r²SCAN run on ZrCsF5 [#123] finished: electron mass parallel to the c-axis = 1.1 m0
r²SCAN run on LuSrGe4N7 [#186] finished: in-plane electron effective mass m*_ab = 0.25 m0, electron mass parallel to the c-axis = 0.31 m0
r2SCAN+rVV10 run on C10H6F4I2N2S [#2] finished: electron effective mass at 10° from the normal to the ab plane = 2.6 m0, electron effective mass along a direction 21° from [100] = 4.1 m0, effective mass m_n* for electrons 22° away from [1−10] = 12 m0
r2SCAN+rVV10 run on C10H10Li2O8S2 [#14] finished: electron mass parallel to the b-axis = 2.4 m0, electron mass parallel to the c-axis = 7.1 m0
r2SCAN+U run on CaZn3V4O12 [P-1] finished: electron effective mass at 26° from the normal to the ab plane = 2.6 m0, effective mass m_n* for electrons 18° away from [1−1−1] = 3.4 m0, effective mass m_n* for electrons 11° away from [11−1] = 7.5 m0
r2SCAN+U run on PbMnP2O8 [#12] finished: conduction-band effective mass along the [10−1] axis = 2.4 m0, electron mass parallel to the b-axis = 6.5 m0, effective mass m_n* for electrons 3° away from [101] = 44 m0
r2SCAN+rVV10 run on C28H16Cu2F8N2O10 [#2] finished: electron effective mass at 2° from the b axis = 6.9 m0
r2SCAN+rVV10 run on AuLiCs2Cl6 [#139] finished: in-plane electron effective mass m*_ab = 3.2 m0, electron mass parallel to the c-axis = 7.9 m0